First-principles data

formula & space group & system & method & remark & result \\
\hline
stannite copper cadmium tin sulfide & - & vanadium-on-Cd substitution, 1 in 4 & HSE06 & - & calculated HOMO-LUMO gap 0.000 eV \\
B20 ruthenium monosilicide & - & Ti-on-Ru substitution (Ti_Ru), 1 in 16 & PBEsol & - & calculated HOMO-LUMO gap 0.000 eV \\
MgSn5Te6 & C2/m & Ga substituting for Sn (site 2 of 3), 1 in 15 & PBEsol & - & calculated HOMO-LUMO gap 0.000 eV \\
ordered Rb₀.₅K₀.₅CdAs & P4mm, No. 99 & neutral Cd self-interstitial (Cdᵢ), 24-atom cell & EV93 & - & calculated HOMO-LUMO gap 0.120 eV \\
CuSiO3 & Pmma & - & r²SCANh & not the ground state & calculated HOMO-LUMO gap 2.905 eV; largest atomic spin magnetic moment 0.732 Bohr magnetons \\
Ba₅Pd₂Sn & Fmmm, No. 69 & - & HSE06 & - & calculated HOMO-LUMO gap 0.000 eV \\
FeTeSe & P2/m, No. 10 & neutral interstitial He (Heᵢ), 24-atom cell & r²SCAN+rVV10 & - & calculated HOMO-LUMO gap 0.119 eV \\
HfMoO4 & I41/amd & Cr substituting for Mo, 1 in 4 & r²SCAN0 & - & calculated HOMO-LUMO gap 2.519 eV; M_tot per cell 8 Bohr magnetons; largest atomic spin magnetic moment 2.292 Bohr magnetons \\
Cu₂CdSnS₂Se₂ & Fmm2, No. 42 & Te-on-Se substitution (Te_Se), 1 in 8 & HSE12s+SOC & - & calculated HOMO-LUMO gap 0.994 eV \\
Sr₂OBr₂ & Ibam, No. 72 & N-on-O substitution (N_O), 1 in 6 & HSE06 & - & calculated HOMO-LUMO gap 2.284 eV; M_tot per cell 1 Bohr magnetons; largest atomic spin magnetic moment 0.798 Bohr magnetons \\
ordered InP₀.₅As₀.₂₅Sb₀.₂₅ & Amm2, No. 38 & N-on-As substitution (N_As) (site 2 of 2), 1 in 4 & LDA & - & calculated HOMO-LUMO gap 0.000 eV \\
B3 zinc oxide & - & Pd-on-Zn substitution (Pd_Zn), 1 in 16 & HSE06 & doubtful: the cell's symmetry or starting geometry may have kept it from a lower structure & calculated HOMO-LUMO gap 0.993 eV \\
CuBiMo₂O₈ & P1, No. 1 & neutral Bi on the Mo site (Bi_Mo) (5-fold site), 36-atom cell & HSE06 & - & calculated HOMO-LUMO gap 2.238 eV; M_tot per cell 1 Bohr magnetons; largest atomic spin magnetic moment 0.749 Bohr magnetons \\
YMoB₄ & Pbam, No. 55 & In-on-B substitution (In_B) (site 3 of 4), 1 in 32 & HSE06 & - & calculated HOMO-LUMO gap 0.000 eV \\
Rb₃AuSn₄ & Pmmn, No. 59 & Hg-on-Au substitution (Hg_Au), 1 in 4 & HSE06 & - & calculated HOMO-LUMO gap 0.000 eV \\
B2NP & Pmn21 & - & PBEsol & - & calculated HOMO-LUMO gap 0.189 eV; calculated widest band gap in the vicinity of the Fermi level 0.425 eV \\
Ta₂Sn₃SSe₉ & P1, No. 1 & neutral Se vacancy (V_Se) (site 1 of 9), 30-atom cell & r²SCAN+D3(BJ) & - & calculated HOMO-LUMO gap 0.077 eV \\
Mo₃VS₆Se₂ & P6̄m2, No. 187 & - & r2SCAN & - & calculated HOMO-LUMO gap 0.172 eV \\
zirconium triselenide & P2₁/m, No. 11 & Mg-on-Se substitution (Mg_Se) (site 1 of 3), 1 in 24 & HSE06 & - & calculated HOMO-LUMO gap 0.000 eV \\
ordered YSc₂.₅In₀.₅N₄ & R3m, No. 160 & C-on-N substitution (C_N) (site 3 of 8), 1 in 24 & TM & doubtful: the moment doesn't fit the electron count, so bands are partly filled on this k-mesh & calculated HOMO-LUMO gap 0.000 eV \\
LiCoSO4F & P-1 & Fe substituting for Co (site 1 of 2), 1 in 4 & AM05 & - & calculated HOMO-LUMO gap 0.000 eV \\
chalcopyrite cadmium germanium arsenide & - & Sn-on-Cd substitution (Sn_Cd), 1 in 8 & r2SCAN & - & calculated HOMO-LUMO gap 0.000 eV \\
WMo₂S₅Te & P3m1, No. 156 & - & rVV10 & - & calculated HOMO-LUMO gap 0.000 eV \\
BiTeO4 & Cc & neutral Te vacancy (3-fold site), 24-atom cell & HISS+SOC & - & calculated HOMO-LUMO gap 1.685 eV \\
K2SCl6 & C2/m & Bi substituting for S, 1 in 4 & CAM-B3LYP & - & calculated HOMO-LUMO gap 3.409 eV; M_tot per cell 1 Bohr magnetons; largest atomic spin magnetic moment 0.135 Bohr magnetons \\
ZrSnSe4 & Pmn21 & Ta substituting for Zr, 1 in 4 & HSE06+D3(BJ) & - & calculated HOMO-LUMO gap 0.000 eV \\
CsNaPH & P3m1, No. 156 & Ge-on-P substitution (Ge_P), 25% Ge & AM05 & doubtful: the cells may differ in a second way, such as a distortion that only some of them made, so their differences needn't come from the stated change & calculated HOMO-LUMO gap 0.000 eV \\
ZnIn6GeN8 & Pm & - & PBEsol & - & calculated HOMO-LUMO gap 0.000 eV \\
Na₂NiPbO₄ & P2/m, No. 10 & F-on-O substitution (F_O) (next to 3 Na, 2 Ni and 1 Pb), 25% F & HSE06 & - & calculated HOMO-LUMO gap 0.525 eV; M_tot per cell 1 Bohr magnetons; largest atomic spin magnetic moment 0.375 Bohr magnetons \\
Sn₂Ge₄SeTe₅ & P1, No. 1 & neutral Te vacancy (V_Te) (site 5 of 5), 24-atom cell & HSE06 & - & calculated HOMO-LUMO gap 0.077 eV \\
LiB6C & Amm2 & neutral B vacancy (site 3 of 5), 64-atom cell & r²SCAN+rVV10 & - & calculated HOMO-LUMO gap 0.000 eV \\
MgCu₂P₂O₈ & C2, No. 5 & - & HSE06 & - & calculated HOMO-LUMO gap 3.599 eV; largest atomic spin magnetic moment 0.805 Bohr magnetons \\